LiZnBN2 in I-4m2, #119 by DFT (LDA) (remark: without LO-TO splitting) => top optical phonon 1747 cm⁻¹
In3Ga4N4As3 in R3m, #160 by SevenNet-l3i5 (machine-learned potential) (remark: without LO-TO splitting) => top optical phonon 507 cm⁻¹
C10H16N4O4 in P21/c, #14, pressurized to 2 GPa by PET-OMat-S+D3(BJ) (machine-learned potential) (remark: without LO-TO splitting) => top optical phonon 3151 cm⁻¹
gadolinium platinum aluminum germanide (GdPtAl4Ge2) in R-3m, #166 by SevenNet-l3i5 (machine-learned potential) (remark: without LO-TO splitting) => top optical phonon 269 cm⁻¹
C22H8S6 in P-1, #2 by r2SCAN+D3(BJ) (remark: without LO-TO splitting) => top optical phonon 3205 cm⁻¹
KrF3 in P21/c, #14, pressurized to 1 GPa by rVV10 (remark: without LO-TO splitting) => top optical phonon 551 cm⁻¹
scandium iridium rhodium germanide (Sc3IrRhGe) in I4/mmm, #139 by PET-MAD-S 1.6 (machine-learned potential) (remark: doubtful: it relaxed to a cell whose proportions differ from the given one's by over 8%; without LO-TO splitting) => top optical phonon 295 cm⁻¹
Ti2SbBi in R-3m, #166 by PET-OMat-S (machine-learned potential) (remark: without LO-TO splitting) => top optical phonon 233 cm⁻¹
cesium copper iodide (Cs3Cu2I) in P4/mmm, #123 by DFT-PBEsol (remark: without LO-TO splitting) => top optical phonon 134 cm⁻¹
ordered Ta0.75Nb0.25Ru in I4/mmm, #139 by PET-MAD-S 1.6 (machine-learned potential) (remark: without LO-TO splitting) => top optical phonon 212 cm⁻¹
Hf-Zn-Al compound Hf2ZnAl in Pmmm, #47 by DFT (LDA) (remark: without LO-TO splitting) => top optical phonon 302 cm⁻¹
CuNi2IO6 in R3, #146 by PET-OMat-S (machine-learned potential) (remark: without LO-TO splitting) => top optical phonon 511 cm⁻¹
IrPd7 in Fm-3m by SevenNet-l3i5 (machine-learned potential) (remark: without LO-TO splitting) => top optical phonon 205 cm⁻¹
magnesium copper hafnium telluride (MgCu2HfTe4) in I-42m, #121 by PET-OMat-S+D3(BJ) (machine-learned potential) (remark: without LO-TO splitting) => top optical phonon 258 cm⁻¹
Au2CuP in P4/mmm by PET-MAD-S 1.6 (machine-learned potential) (remark: without LO-TO splitting) => top optical phonon 181 cm⁻¹
Ce-Sc-In compound CeSc2In3 in P4/mmm, #123 by DFT-PBEsol (remark: without LO-TO splitting) => top optical phonon 195 cm⁻¹